Calculated properties

Formula & Space group & Method & Result \\
\hline
Ba4Y2ScInSe10 & Cm, no. 8 & r²SCAN & average distance from In to its 4 nearest neighbors 2.631 Å; average distance from Sc to its 4 nearest neighbors 2.632 Å \\
AlIn5PAs5 & Pm & r²SCAN & average distance from In to its 4 nearest neighbors 2.624 Å; average distance from Al to its 4 nearest neighbors 2.479 Å \\
Al4In2As5P & Cm, no. 8 & PBE & average distance from In to its 4 nearest neighbors 2.639 Å; average distance from Al to its 4 nearest neighbors 2.473 Å \\
AlInO3 & C2/m, no. 12 & PBE & average distance from In to its 4 nearest neighbors 2.171 Å; average distance from Al to its 4 nearest neighbors 1.802 Å \\